First-principles data

HSE06 hybrid DFT gives Al substituting for Si in Ag4Si (Cc) (1 in 6) a N(E) within ~0.4 eV of E_F of 0.198 states/eV per atom. HISS+SOC predicts that a neutral vanadium monovacancy (site 4 of 5) in IrV11 (C2/m) (24-atom cell) has a N(E) within ~0.4 eV of E_F of 0.785 states/eV per atom. N12 gives a neutral silicon monovacancy in PdSc6Si2 (P31m) (27-atom cell) a N(E) within ~0.4 eV of E_F of 1.367 states/eV per atom. r2SCAN meta-GGA predicts that AuTa2 (I4/mcm) has a N(E) within ~0.4 eV of E_F of 0.752 states/eV per atom. BLYP predicts that rutile O2Ru has a N(E) within ~0.4 eV of E_F of 0.693 states/eV per atom. r2SCAN meta-GGA predicts that a neutral As interstitial in Ca2Cu2AsSb (P-6m2) (24-atom cell) has a N(E) within ~0.4 eV of E_F of 0.259 states/eV per atom. r²SCAN+rVV10 gives manganese on the iron site in FeGeNi6 (P4/mmm) (1 in 4) a N(E) within ~0.4 eV of E_F of 0.573 states/eV per atom, a degree of spin polarisation around E_F of -41.07 %, a net spin magnetic moment per cell of 25.6 Bohr magnetons and a maximum local spin moment of 3.681 Bohr magnetons. r2SCAN meta-GGA predicts that C2Ti3V (P63/mmc) (remark: doubtful: the cells may differ in a second way, such as a distortion that only some of them made, so their differences needn't come from the stated change) has a N(E) within ~0.4 eV of E_F of 0.695 states/eV per atom.